We ran r²SCAN on the 193Ir Mössbauer parameters of Nb2Ir2InBi [I-42d, tetragonal] and found that its Ir quadrupole splitting is -2.09 mm/s, its electric field gradient Vzz at Ir is -12.0 ×10²¹ V/m² and its EFG asymmetry parameter η at the Ir site is 0.90.